Simulation summary

Within PET-OMat-S (machine-learned potential), Ta2O5 (Pmmn) (-3% biaxial strain in the (001) plane, other dimensions held) is found to have an E_strained − E_unstrained of 44.84 meV atom⁻¹ and a mean in-plane normal stress in the tension-positive convention of -17.62 GPa.
Within LDA, tetragonal ZnGeP2 (P-4m2) ((001)-plane biaxial strain: +1%) is found to have an E_strained − E_unstrained of 1.613 meV atom⁻¹ and a mean in-plane normal stress in the tension-positive convention of 1.340 GPa.
Within GGA-PBEsol, orthorhombic CrHf2N3 (Immm) ((001)-plane biaxial strain: -1.5%) (remark: doubtful: two programs disagree under PBEsol) is found to have an E_strained − E_unstrained of 7.745 meV atom⁻¹.
Mg3Cu2In (P4/mmm) (+1.5% biaxial strain in the (001) plane) was studied in MS0 (remark: doubtful: the k-mesh, or the interpolation on it, may be too coarse), where its E_strained − E_unstrained equals -0.464 meV atom⁻¹ and its mean in-plane normal stress in the tension-positive convention equals -0.054 GPa.
Within PET-OMAD-S (machine-learned potential), tetragonal AlZnSc2 (P4/mmm) ((110)-plane biaxial strain: +1%) is found to have an E_strained − E_unstrained of 1.923 meV atom⁻¹ and a mean in-plane normal stress in the tension-positive convention of 1.657 GPa.
monoclinic CO2 (C2) ((001)-plane biaxial strain: -2%) was studied in SevenNet-l3i5 (machine-learned potential), where its E_strained − E_unstrained equals 6.240 meV atom⁻¹ and its mean in-plane normal stress in the tension-positive convention equals -5.341 GPa.
zinc-blende CdSe (F-43m) (+2% uniaxial strain along [110]) was studied in MACE-MPA-0+D3(BJ) (machine-learned potential), where its E_strained − E_unstrained equals 1.063 meV atom⁻¹ and its stress along the uniaxial loading direction (positive for tension) equals 0.583 GPa.
monoclinic CdAg2SiSeTe3 (Cm) (biaxially strained by -3.6% in the (100) plane, cell otherwise fixed) was studied in r²SCAN, where its E_strained − E_unstrained equals 24.88 meV atom⁻¹ and its mean in-plane normal stress in the tension-positive convention equals -3.744 GPa.
tetragonal AuKC2 (P42/mmc) ((001)-plane biaxial strain: -1.2%) was studied in WC, where its E_strained − E_unstrained equals 5.519 meV atom⁻¹ and its mean in-plane normal stress in the tension-positive convention equals -2.971 GPa.
Within PET-OMAD-S (machine-learned potential), CuGeSbTe (R3m) (+1.2% shear strain between [0001] and [11-20]) is found to have an E_strained − E_unstrained of 0.245 meV atom⁻¹ and a shearing stress of 0.232 GPa.
Within SCAN+rVV10, tetragonal PtS ((110)-plane biaxial strain: -0.8%) is found to have an E_strained − E_unstrained of 1.149 meV atom⁻¹ and a mean in-plane normal stress in the tension-positive convention of -1.288 GPa.
AlAsSiSe (P3m1) (-1% uniaxial strain along [11-20]) was studied in optB88-vdW, where its E_strained − E_unstrained equals 0.779 meV atom⁻¹ and its stress along the uniaxial loading direction (positive for tension) equals -1.037 GPa.